DFT results

According to HSE06-D3(BJ)//r2SCAN+rVV10, the reaction Li(Me2amd)* → Li vacancy + Li(Me2amd)(g) (Me2amd = N,N'-dimethylacetamidinate) at a top Li atom (originally bonded to 5 F) on LiF(100) (1.18 nm² cell) (remark: not checked against measurements) has a desorption energy of the etch product of 2.68 eV.
According to r2SCAN+rVV10, polar orthorhombic (Pca21) HfO2 with La on 12.5% of the cation sites, Ce on 6.25% of the cation sites and compensating vacancies on 3.12% of the O sites (stress-free, one quasi-random Hf26La4Ce2O62 cell, single domain, axis 1 the long one and 3 along the polarization as counted from fluorite) (remark: not checked against measurements; the polar phase is strongly distorted) has an elastic constant C44 of 77 GPa, an elastic constant C55 of 70 GPa and an elastic constant C66 of 87 GPa.